Calculated properties

Calculations on the (1 0 0) facet of Er5 Pt2 Tl4 (space group Pbam) with DFT (r2SCAN) yield a surface energy σ of 1.12 J/m2.
With DFT (r2SCAN), we obtain for the (202̄1) facet of In1 Pt1 Sc1 (space group P6̄2m) a surface energy σ of 1.32 J/m2.
With DFT (r2SCAN), we obtain for the (1 0 0) facet of Cd2 Rh1 Th1 (space group Cmcm) a surface energy σ of 1.20 J/m2.
Calculations on the (0 1 1) facet of N2 Y1 Zr2 (space group Immm) with DFT (r2SCAN) yield a surface energy σ of 1.92 J/m2.
Calculations on the (1 1 0) facet of Hf1 N2 Ti1 (space group P4/mmm) with DFT (r2SCAN) yield a surface energy σ of 1.56 J/m2.
With DFT (r2SCAN), we obtain for the (011̄8) facet of Ba1 S8 Zr4 (space group R3̄m) a surface energy σ of 0.42 J/m2.
With DFT (r2SCAN), we obtain for the (0 1 0) facet of Cu1 K1 S3 Zr1 (space group Cmcm) a surface energy σ of 0.33 J/m2.
Calculations on the (101̄0) facet of Ni1 O9 Os2 Sr3 (space group P3̄m1) with DFT (r2SCAN) (remark: may be polar) yield a surface energy σ of 1.36 J/m2.
Calculations on the (1 0 1) facet of Mn7 Pt9 (space group I4/mmm) with DFT (r2SCAN) yield a surface energy σ of 2.04 J/m2.
Calculations on the (130) surface of Y2InSn3 (space group Cmmm) with DFT (r2SCAN) yield a surface energy σ of 0.80 J/m2.
Calculations on the (1 1 0) facet of Na1 S3 Tl1 (space group Cm) with r2SCAN+rVV10 yield a surface energy σ of 0.29 J/m2.
With DFT (r2SCAN), we obtain for the (112̄3) facet of Ga3 Ge1 Mn6 Rh6 (space group R3̄m) a surface energy σ of 1.81 J/m2.